[r2SCAN meta-GGA] NiBaSi2 in Pmmn: plasma frequency = 3.70 eV, rms Fermi velocity = 5.32 ×10⁵ m/s, resistivity times mean free path = 20.3 ×10⁻¹⁶ Ω m², lowest plasma frequency = 1.04 eV, highest plasma frequency = 4.75 eV, resistivity times mean free path along best axis = 12.4 ×10⁻¹⁶ Ω m²
[r2SCAN meta-GGA] SnAg2Ba in R-3m: plasma frequency = 4.03 eV, rms Fermi velocity = 7.76 ×10⁵ m/s, resistivity times mean free path = 24.4 ×10⁻¹⁶ Ω m², lowest plasma frequency = 2.23 eV, highest plasma frequency = 4.68 eV, resistivity times mean free path along best axis = 18.8 ×10⁻¹⁶ Ω m²
[r2SCAN+rVV10] BaNiPuSe3 in Cmcm: plasma frequency = 0.90 eV, rms Fermi velocity = 1.16 ×10⁵ m/s, resistivity times mean free path = 83.4 ×10⁻¹⁶ Ω m², lowest plasma frequency = 0.34 eV, highest plasma frequency = 1.28 eV, resistivity times mean free path along best axis = 42.4 ×10⁻¹⁶ Ω m²
[r2SCAN meta-GGA] SnGa2Au2Sr in P-3m1: plasma frequency = 6.32 eV, rms Fermi velocity = 9.63 ×10⁵ m/s, resistivity times mean free path = 12.5 ×10⁻¹⁶ Ω m², lowest plasma frequency = 3.32 eV, highest plasma frequency = 7.38 eV, resistivity times mean free path along best axis = 9.42 ×10⁻¹⁶ Ω m²
[r2SCAN meta-GGA] CaRhPdAl5 in Imm2: plasma frequency = 4.90 eV, rms Fermi velocity = 6.25 ×10⁵ m/s, resistivity times mean free path = 13.6 ×10⁻¹⁶ Ω m², lowest plasma frequency = 4.14 eV, highest plasma frequency = 5.69 eV, resistivity times mean free path along best axis = 10.5 ×10⁻¹⁶ Ω m²
[r2SCAN+rVV10] Co2AsTe2 in P63/mmc: plasma frequency = 3.66 eV, rms Fermi velocity = 4.54 ×10⁵ m/s, resistivity times mean free path = 17.1 ×10⁻¹⁶ Ω m², lowest plasma frequency = 2.35 eV, highest plasma frequency = 4.16 eV, resistivity times mean free path along best axis = 13.4 ×10⁻¹⁶ Ω m²
[r2SCAN meta-GGA] Pt5ZrP in P4/mmm: plasma frequency = 3.25 eV, rms Fermi velocity = 4.32 ×10⁵ m/s, resistivity times mean free path = 23.0 ×10⁻¹⁶ Ω m², lowest plasma frequency = 2.91 eV, highest plasma frequency = 3.41 eV, resistivity times mean free path along best axis = 19.7 ×10⁻¹⁶ Ω m²
[r2SCAN meta-GGA] AlZn2MgBa in I-4m2: plasma frequency = 4.25 eV, rms Fermi velocity = 6.16 ×10⁵ m/s, resistivity times mean free path = 18.1 ×10⁻¹⁶ Ω m², lowest plasma frequency = 4.20 eV, highest plasma frequency = 4.34 eV, resistivity times mean free path along best axis = 17.8 ×10⁻¹⁶ Ω m²
[r2SCAN meta-GGA] Sr4Ta3O10 in I4/mmm: plasma frequency = 3.73 eV, rms Fermi velocity = 5.72 ×10⁵ m/s, resistivity times mean free path = 21.1 ×10⁻¹⁶ Ω m², lowest plasma frequency = 1.75 eV, highest plasma frequency = 4.40 eV, resistivity times mean free path along best axis = 16.1 ×10⁻¹⁶ Ω m²
[r2SCAN meta-GGA] Sc4Cr2Si3C3 in C2/c: plasma frequency = 1.14 eV, rms Fermi velocity = 1.62 ×10⁵ m/s, resistivity times mean free path = 74.8 ×10⁻¹⁶ Ω m², lowest plasma frequency = 0.97 eV, highest plasma frequency = 1.29 eV, resistivity times mean free path along best axis = 70.8 ×10⁻¹⁶ Ω m²
[r2SCAN meta-GGA] Sc6As2PTe3 in C2/m: plasma frequency = 2.92 eV, rms Fermi velocity = 4.12 ×10⁵ m/s, resistivity times mean free path = 25.2 ×10⁻¹⁶ Ω m², lowest plasma frequency = 1.94 eV, highest plasma frequency = 3.57 eV, resistivity times mean free path along best axis = 17.4 ×10⁻¹⁶ Ω m²
[r2SCAN meta-GGA] Fe4Zr3Ge2 in P-62m: plasma frequency = 2.20 eV, rms Fermi velocity = 2.04 ×10⁵ m/s, resistivity times mean free path = 22.7 ×10⁻¹⁶ Ω m², lowest plasma frequency = 1.66 eV, highest plasma frequency = 3.00 eV, resistivity times mean free path along best axis = 13.0 ×10⁻¹⁶ Ω m²
[r2SCAN meta-GGA] Pb4La3Li2 in C2/m: plasma frequency = 2.28 eV, rms Fermi velocity = 3.60 ×10⁵ m/s, resistivity times mean free path = 36.8 ×10⁻¹⁶ Ω m², lowest plasma frequency = 1.97 eV, highest plasma frequency = 2.55 eV, resistivity times mean free path along best axis = 31.7 ×10⁻¹⁶ Ω m²
[r2SCAN meta-GGA] Al8CoSc2 in P4/mmm: plasma frequency = 4.31 eV, rms Fermi velocity = 6.02 ×10⁵ m/s, resistivity times mean free path = 17.4 ×10⁻¹⁶ Ω m², lowest plasma frequency = 2.82 eV, highest plasma frequency = 4.88 eV, resistivity times mean free path along best axis = 14.1 ×10⁻¹⁶ Ω m²
[r2SCAN+U] RuMnBiO6 in P42nm: plasma frequency = 0.87 eV, rms Fermi velocity = 2.29 ×10⁵ m/s, resistivity times mean free path = 159 ×10⁻¹⁶ Ω m², lowest plasma frequency = 0.80 eV, highest plasma frequency = 1.00 eV, resistivity times mean free path along best axis = 115 ×10⁻¹⁶ Ω m²
[r2SCAN meta-GGA] Hg3RuF6 in P-31m: plasma frequency = 4.23 eV, rms Fermi velocity = 7.60 ×10⁵ m/s, resistivity times mean free path = 25.7 ×10⁻¹⁶ Ω m², lowest plasma frequency = 0.11 eV, highest plasma frequency = 5.18 eV, resistivity times mean free path along best axis = 17.1 ×10⁻¹⁶ Ω m²